| Formula | Space group | System | Theory | Remark | E_f [eV] |
|---|---|---|---|---|---|
| monoclinic Ag2Ba4O | P21/m | neutral V_Ba defect (14-fold site), 28-site supercell, all Δμ = 0 relative to the elemental phases | PET-OMat-S (machine-learned potential) | - | 1.46 |
| Ga2B5N6As | Cm | neutral B vacancy (site 3 of 5), 42-atom cell, from the pure elements | r2SCAN+D4 | doubtful: it includes the strain energy of another functional's geometry | 2.82 |
| Ti2Si2MoC5 | R3m | neutral C vacancy (next to 1 Mo and 3 Si), 40-atom cell, from the pure elements | DFT (PBEsol) | - | 1.08 |
| tetragonal Al4Ru5Ti | P4/mmm | neutral V_Ru defect (site 1 of 3), 40-site supercell, all Δμ = 0 relative to the elemental phases | r2SCAN+SOC | doubtful: it includes the strain energy of another functional's geometry | 1.40 |
| orthorhombic Hf3P | Cmcm | neutral H_i defect, hafnium-rich, 24 atoms/cell | DFT (PBEsol) | - | -0.68 |
| monoclinic CdHg2S2Se | C2 | neutral V_Se defect, 24-site supercell, all Δμ = 0 relative to the elemental phases | r2SCAN+rVV10 | doubtful: it includes the strain energy of another functional's geometry | 1.34 |
| rhombohedral Ge3HfN8Si2 | R3m | neutral V_N defect (next to 2 Ge and 2 Si), 28-site supercell, all Δμ = 0 relative to the elemental phases | PET-OMat-S (machine-learned potential) | - | 2.59 |
| cubic BaCuSi | P213 | neutral V_Si defect, 24-site supercell, all Δμ = 0 relative to the elemental phases | r2SCAN+SOC | doubtful: it includes the strain energy of another functional's geometry | 1.33 |
| Hf3Co | Cmcm | neutral Co vacancy, 24-atom cell, Co-rich | MACE-MPA-0 (machine-learned potential) | - | 1.69 |
| YPd9In2 | P4/mmm | neutral O interstitial, 24-atom cell, from the pure elements | DFT (PBEsol) | - | -0.58 |
| Sc5AsSe4 | Immm | neutral Sc vacancy (site 2 of 3), 30-atom cell, from the pure elements | N12 | doubtful: it includes the strain energy of another functional's geometry | 0.61 |
| orthorhombic Mg3O8Sn2Zn | Imm2 | neutral Mg_i defect, 28-site supercell, all Δμ = 0 relative to the elemental phases | DFT-LDA | doubtful: it includes the strain energy of another functional's geometry | 1.64 |
| trigonal AlGaInN3 | P3m1 | neutral Al_Ga defect, 24-site supercell, all Δμ = 0 relative to the elemental phases | DFT (PBEsol) | - | -1.68 |
| Au4Cu | C2/m | neutral Cu vacancy, 30-atom cell, Au-rich | r2SCAN+SOC | - | 0.45 |
| tetragonal Ir3Pt | P4/mmm | neutral V_Pt defect, iridium-rich, 48 atoms/cell | AM05 | doubtful: it includes the strain energy of another functional's geometry | 1.97 |
| tetragonal CoGa10NiSc2 | P4/mmm | neutral C_i defect, 28-site supercell, all Δμ = 0 relative to the elemental phases | DFT (PBEsol) | - | 2.05 |